Nb2WVS8 (Pmm2, orthorhombic), neutral S vacancy (site 3 of 4), cell size N_atoms = 24 / rVV10 / electronic density of states near the Fermi level (within about 0.4 eV): 0.597 states/eV per atom
Zr3W3Al2C4 (P3m1), Ti substituting for Zr (site 2 of 3), 1 in 12 / HSE06 / electronic density of states near the Fermi level (within about 0.4 eV): 0.325 states/eV per atom
A15 Ti$_3$Pt, Y on the Pt site (Y$_{\mathrm{Pt}}$), x_Y = 12.5% / SG4 / electronic density of states near the Fermi level (within about 0.4 eV): 1.200 states/eV per atom
Mo3VSe7Te (P3m1), Sb substituting for Se (site 4 of 7), 1 in 21 / r2SCAN+D3(BJ) / electronic density of states near the Fermi level (within about 0.4 eV): 0.216 states/eV per atom / spin polarization P close to the Fermi level: -12.57 % / net μ$_{spin}$ per cell: 3.542 Bohr magnetons / maximum local spin moment: 1.213 Bohr magnetons
B2 CoAl (Pm-3m), Ni substituting for Co, 1 in 16 / AM05 / electronic density of states near the Fermi level (within about 0.4 eV): 0.516 states/eV per atom
tetragonal La$_2$Ag$_4$ZnGa$_3$ (P$\bar{4}$m2), neutral Zn-on-Ag antisite defect (Zn$_{\mathrm{Ag}}$) (site 2 of 3), supercell of 30 atoms / BEEF-vdW / electronic density of states near the Fermi level (within about 0.4 eV): 0.658 states/eV per atom
cubic Ba$_4$Cu$_3$O$_6$Se (Im$\bar{3}$m) / r2SCAN-L / electronic density of states near the Fermi level (within about 0.4 eV): 0.165 states/eV per atom
tetragonal RhPd$_8$ (I4/mmm), neutral vacancy on the Pd sublattice (V$_{\mathrm{Pd}}$) (next to 11 Pd and 1 Rh), supercell of 27 atoms / PBEsol / electronic density of states near the Fermi level (within about 0.4 eV): 1.719 states/eV per atom
rock salt ZrN, Ce on the Zr site (Ce$_{\mathrm{Zr}}$), sublattice concentration 1/16 / BEEF-vdW / electronic density of states near the Fermi level (within about 0.4 eV): 0.393 states/eV per atom
tetragonal Sc$_5$PdNi$_4$ (P4/mmm), neutral Pd-on-Sc antisite defect (Pd$_{\mathrm{Sc}}$) (site 1 of 3), supercell of 40 atoms / r2SCAN+rVV10 / electronic density of states near the Fermi level (within about 0.4 eV): 0.637 states/eV per atom
orthorhombic Ag$_2$La$_4$HgSn (Pmmm) / r2SCAN / electronic density of states near the Fermi level (within about 0.4 eV): 0.903 states/eV per atom / ω$_{max}$(Γ) of the simulation cell: 134.4 1/cm
VCuAu (Ama2) / vdW-DF2 / electronic density of states near the Fermi level (within about 0.4 eV): 0.907 states/eV per atom
hexagonal Nb$_5$Si$_3$ (P6$_3$/mcm), Ge on the Si site (Ge$_{\mathrm{Si}}$), sublattice concentration 1/12 / r2SCAN (remark: doubtful: the cells may differ in a second way, such as a distortion that only some of them made, so their differences needn't come from the stated change) / electronic density of states near the Fermi level (within about 0.4 eV): 0.582 states/eV per atom
Sr2TiTaO6 (Fm-3m), Sc substituting for Sr, 1 in 8 / r2SCAN (remark: doubtful: the cell's symmetry or starting geometry may have kept it from a lower structure) / electronic density of states near the Fermi level (within about 0.4 eV): 0.379 states/eV per atom
rhombohedral Fe$_6$CoGe (R$\bar{3}$m), neutral interstitial B (B$_{\mathrm{i}}$), supercell of 32 atoms / PBEsol / electronic density of states near the Fermi level (within about 0.4 eV): 0.853 states/eV per atom / spin polarization P close to the Fermi level: -22.02 % / net μ$_{spin}$ per cell: 56.95 Bohr magnetons / maximum local spin moment: 2.467 Bohr magnetons
rhombohedral ZrTa$_3$C$_4$ (R$\bar{3}$m), neutral vacancy on the Zr sublattice (V$_{\mathrm{Zr}}$), supercell of 32 atoms / r2SCAN / electronic density of states near the Fermi level (within about 0.4 eV): 0.264 states/eV per atom